{"compound": "4H-SiC", "space_group": "P63mc", "system": "As on Si's site next to interstitial H, on the hexagonal site of Si, net spin 0 μB at charge +2 and 1 μB at charge +1, in a metastable form at charge +1", "method": "HISS", "remark": "one charge is never the lowest (negative U); the pair isn't bound at some charges; this method missed its lab check", "transition level ε(+2/+1) measured from the VBM [eV]": 2.42, "transition level ε(+2/+1) measured down from the CBM [eV]": 1.26}
{"compound": "alpha-Ga2O3", "system": "Co replacing Ga (Co_{Ga})", "method": "G0W0 from r²SCAN + r²SCAN relaxation energies", "remark": "less sure for a partly filled d or f shell; the host's gap may be too narrow; not converged with the cell's size; not checked against measurements", "transition level ε(+1/0) measured from the VBM [eV]": 1.69}
{"compound": "InGaZnO4", "space_group": "P2/m", "system": "W on In's site next to a vacancy of Ga, with its cations ordered, on the In site with 6 O neighbours at a mean 2.19 Å, net spin 1 μB at charge +1 and 0 μB at charge 0, in a metastable form at charge +1", "method": "HISS", "remark": "the same atoms are lower as another defect; this method missed its lab check", "transition level ε(+1/0) measured from the VBM [eV]": 1.44, "transition level ε(+1/0) measured down from the CBM [eV]": 2.60}